When an atomically thin sheet of Mo1 Nb1 S4 (on the lattice of MoVS4) is calculated with PBEsol, the electron work function is 5.97 eV.